Within r2SCAN molecular dynamics, the recoil ejection of HfF5 from the surface of rearranged form of amorphous HfO2 with F, then modified (added HF: 6.7 per nm²) (HfF5 kicked as a unit along the outward surface normal, shared ligands included, bound by 2 Hf-F and 3 F-Hf bonds, Hf 1.62 Å below the topmost atom, 1.19 nm² supercell, T = 0 K, one 12.83 eV recoil trajectory) (remark: may be off, as the trajectory didn't conserve energy well; a learned potential made the glass) is found to have a pull-back force on HfF5 at 148.3 fs of 0.53 eV/Å, a pull-back force on HfF5 at 172.3 fs of 0.42 eV/Å, a pull-back force on HfF5 at 197.8 fs of 0.26 eV/Å, a pull-back force on HfF5 at 223.3 fs of 0.43 eV/Å, a pull-back force on HfF5 at 248.8 fs of 0.36 eV/Å and a pull-back force on HfF5 at 274.3 fs of 0.35 eV/Å.